SrCuZnGe2, (100) film, about 9 Å thick (on the ordered crystal's own axes), with Cd for the outermost Zn | HSE | theoretical VBM–CBM gap 0.0 eV
monoclinic Sb₂SnZr₅ (C2/c, No. 15), In-for-Sn substitution (In(Sn)), 1 in every 4 substituted | r²SCAN+SOC (remark: doubtful: it includes the strain energy of another functional's geometry) | substitution energy 0.3 eV
Ca2Co4Ge3P (P4mm), neutral Co vacancy (next to 4 Ge), 40-atom cell | r²SCAN | electronic DOS in a window of about ±0.4 eV centered on the Fermi energy 0.515 states/eV per atom | degree of spin polarisation around E_F 13.51 % | total magnetic moment per cell 3.544 μ_B | maximum atom-resolved spin moment 0.652 μ_B
(100) tetragonal Ag₂CuPS₄ surface (I-4, No. 82), film thickness 8.3 Å | HSE | theoretical VBM–CBM gap 2.5 eV
Bi2SnO5 (Cmc21) | optB88-vdW | theoretical VBM–CBM gap 1.8 eV
Fe3As (Pm-3m), (111) surface, 6.2 Å film | r²SCAN+rVV10 | surface energy per unit area 1.8 J/m^2
CrCu₂S₄, ultrathin sheet | GGA-PBEsol | conduction band minimum below the vacuum level 5.0 eV
rhombohedral CoRh₃Ru₃ (R3m, No. 160) | MACE-MPA-0 (machine-learned potential) | formation enthalpy 0.1 eV/atom
monoclinic FeS₄V₂ (C2/m, No. 12) | LDA (VWN) | magnetic moment 0.4 Bohr magnetons per atom
monoclinic Ge₂InKO₆ (C2/c, No. 15) | GGA-PBEsol | theoretical VBM–CBM gap 2.5 eV
monoclinic Bi₂InO₆Y (Pc, No. 7) | r²SCAN | average volume per atom 15 Å3/atom
(110) tetragonal Al₄CuRh₅ surface (P4/mmm, No. 123), film thickness 8.4 Å | r²SCAN | electronic DOS in a window of about ±0.2 eV centered on the Fermi energy 0.503 states/eV per atom
tetragonal Cu₂RhTa (I-4m2, No. 119), neutral vacant Ta site (Va(Ta)), 36-atom supercell, elemental reference states | HSE (remark: doubtful: it includes the strain energy of another functional's geometry) | E_f 1.4 eV
Ta3Sn (Pm-3n), Mg substituting for Ta, 1 in 24 | HISS | electronic DOS in a window of about ±0.4 eV centered on the Fermi energy 0.592 states/eV per atom
(110) Heusler AlPd₂Sc surface, film thickness 6.7 Å | vdW-DF-cx | vacuum work function 3.8 eV
GaBiTe2 (R-3m), (10-10) surface, 5.1 Å film | GGA-PBEsol | conduction band minimum below the vacuum level 4.1 eV
rhombohedral Al₂Zn₁₃ (R-3m, No. 166), neutral vacant Zn site (Va(Zn)) (9-fold site), in the zinc-rich limit, using a cell of 30 atoms | r²SCAN (remark: doubtful: the cells may differ in a second way, such as a distortion that only some of them made, so their differences needn't come from the stated change) | E_f 0.5 eV
tetragonal Au₄Ba₂MgZn₃ (P-4m2, No. 115), neutral vacant Au site (Va(Au)) (site 3 of 3), 30-atom supercell, elemental reference states | WC (remark: doubtful: it includes the strain energy of another functional's geometry) | E_f 1.8 eV
monoclinic Cd₄Mg₃S₆Se (Cm, No. 8), As-for-S substitution (As(S)) (site 2 of 6), 1 in every 12 substituted | r²SCAN | total magnetic moment per cell 1 μ_B | maximum atom-resolved spin moment 0.438 μ_B
orthorhombic As₃Ga₄Sb (Pmm2, No. 25) | HSE | theoretical largest energy gap near the Fermi level 0.838 eV | theoretical electronic gap between occupied and empty levels 0.838 eV [lab value: GaAs0.75Sb0.25 (alloy, F-43m): band gap = 1.08 eV (film, 300 K, photoemission)]
tetragonal In₃PdZr₁₂ (P4/mmm, No. 123), Ti-for-Zr substitution (Ti(Zr)) (site 3 of 5), 8.33% Ti-doped | HSEsol | electronic DOS in a window of about ±0.4 eV centered on the Fermi energy 0.826 states/eV per atom
(010) orthorhombic Pd₆YZn₅ surface (Cmmm, No. 65), film thickness 18.5 Å | GGA-PBEsol | electronic DOS in a window of about ±0.2 eV centered on the Fermi energy 0.417 states/eV per atom
ferropseudobrookite (FeO₅Ti₂) | PBEsol0 (remark: doubtful) | theoretical largest energy gap near the Fermi level 2.403 eV
Ca2MgPt2 (Immm), (100) surface, 4.3 Å film | r²SCAN+rVV10+SOC | vacuum work function 3.3 eV
ScAl2CNO (R-3m), Cl substituting for O, 1 in 8 | HLE17 | theoretical electronic gap between occupied and empty levels 0.000 eV
(100) orthorhombic SnZr₂ surface (Pnma, No. 62), film thickness 11.8 Å | r²SCAN | electronic DOS in a window of about ±0.2 eV centered on the Fermi energy 1.022 states/eV per atom
monoclinic BaSe₃ (Pc, No. 7), Bi-for-Se substitution (Bi(Se)) (site 3 of 3), 1 in every 24 substituted | r²SCAN | substitution energy 1.1 eV
(11-20) trigonal Cu₃Ni₂Pt surface (P3m1, No. 156), film thickness 5.2 Å | r²SCAN (remark: doubtful) | vacuum work function 4.5 eV
hexagonal InScZr (P6₃/mmc, No. 194), Pb-for-In substitution (Pb(In)), 1 in every 12 substituted | r²SCAN | unit-cell parameter a 5.043 Å | length of lattice vector c 6.153 Å | relative change in volume per atom 0.144 %
YMn3AlGa3O12 (R-3) | r²SCAN (remark: not the ground state) | magnetic moment 0.6 Bohr magnetons per atom
CaLaCo4P4 (P4/mmm), (101) surface, 14.2 Å film | GGA-PBEsol | electronic DOS in a window of about ±0.2 eV centered on the Fermi energy 0.642 states/eV per atom | degree of spin polarisation around E_F 20.29 % | maximum atom-resolved spin moment 0.537 μ_B
tetragonal AuMgSr₂ (P4/mmm, No. 123) | r²SCAN+SOC (remark: doubtful) | avg. Fermi velocity v_F 4.192 10⁵ m/s